Crystal & Symmetry & System & Functional & Remark & Highest zone-center phonon [cm-1] \\
\hline
Cu2Pb2PBi3 & C2 & - & PET-MAD-S 1.6 (machine-learned potential) & without LO-TO splitting & 373 \\
Ca$_2$SiSe$_4$ & Cmmm, no. 65 & - & SevenNet-l3i5 (machine-learned potential) & without LO-TO splitting & 323 \\
Sr$_4$MgS$_5$ & I4/mmm, no. 139 & - & PET-OMat-S (machine-learned potential) & without LO-TO splitting & 339 \\
MgAuF$_5$ & P$\bar{1}$, no. 2 & - & PET-MAD-S 1.6 (machine-learned potential) & without LO-TO splitting & 626 \\
Hf2Se3 & R-3 & - & PET-MAD-S 1.6 (machine-learned potential) & without LO-TO splitting & 231 \\
LuAu$_2$ & P6/mmm, no. 191 & - & PBEsol & without LO-TO splitting & 157 \\
HfTi$_2$Cu & P4/mmm, no. 123 & - & PBEsol & without LO-TO splitting & 229 \\
WIr$_7$ & Fm$\bar{3}$m, no. 225 & - & PET-OMat-S (machine-learned potential) & without LO-TO splitting & 192 \\
GeSi7C2 & R3m & - & SevenNet-0 (machine-learned potential) & without LO-TO splitting & 722 \\
Ti2Cu7 & C2/m & - & MACE-MPA-0 (machine-learned potential) & without LO-TO splitting & 345 \\
Mg$_3$GeO & Pm$\bar{3}$m, no. 221 & - & MACE-MPA-0 (machine-learned potential) & without LO-TO splitting & 399 \\
VPdSi & Pnma & - & MACE-MPA-0 (machine-learned potential) & without LO-TO splitting & 358 \\
BaSr2CaMg4Co4Ge8 & I4/mmm & - & PBEsol & without LO-TO splitting & 399 \\
Y$_3$ZrAs$_4$ & Cmmm, no. 65 & - & PET-OMat-S (machine-learned potential) & without LO-TO splitting & 220 \\
Pb2P2O7 & C2/m & - & MACE-MPA-0 (machine-learned potential) & without LO-TO splitting & 1009 \\
V2GaSi & P63/mmc & - & HSE06 & without LO-TO splitting & 484 \\
Mg$_5$Sc$_3$ & Cmmm, no. 65 & - & r2SCAN & without LO-TO splitting & 271 \\
NbCu$_2$Al & P4/mmm, no. 123 & - & PBEsol & without LO-TO splitting & 294 \\
V2Mn2FeAl & Cmcm & - & PBEsol & without LO-TO splitting & 518 \\
C18H8N4O2 & P21/c & at 4 GPa & rVV10 & without LO-TO splitting & 3176 \\
tetragonal BrCl$_{5}$Cs$_{2}$Ru & I4mm, No. 107 & - & PET-OMat-S (machine-learned potential) & without LO-TO splitting & 305 \\
Pt$_2$FeNi & Imm2, no. 44 & - & SevenNet-0 (machine-learned potential) & without LO-TO splitting & 208 \\
LiGeBiS$_3$ & P3m1, no. 156 & - & MACE-MPA-0 (machine-learned potential) & without LO-TO splitting & 294 \\
Zn$_2$AlBiO$_6$ & R3, no. 146 & - & MACE-MPA-0 (machine-learned potential) & without LO-TO splitting & 598 \\
W$_4$Fe & I4/m, no. 87 & - & MACE-MPA-0 (machine-learned potential) & without LO-TO splitting & 207 \\
Ga$_4$AlBP$_6$ & P3m1, no. 156 & - & GFN1-xTB (tight binding) & without LO-TO splitting & 645 \\
Al$_3$Cu$_7$ & Cm, no. 8 & - & PET-OMat-S (machine-learned potential) & without LO-TO splitting & 332 \\
Mn2Fe3Pt2Pd & Pmm2 & - & r2SCAN & not the ground state; doubtful: it relaxed to a cell whose proportions differ from the given one's by over 8%; without LO-TO splitting & 278 \\
Au$_9$CuNi$_2$ & Cmmm, no. 65 & - & PBEsol & without LO-TO splitting & 215 \\
ScHfAu4Si2 & Amm2 & - & PBEsol & without LO-TO splitting & 315 \\
Mg$_4$Bi$_2$N & I4/mmm, no. 139 & - & PET-OMat-S (machine-learned potential) & without LO-TO splitting & 483 \\
Li2Bi2O2SSe & P4mm & - & rev-vdW-DF2 & without LO-TO splitting & 473 \\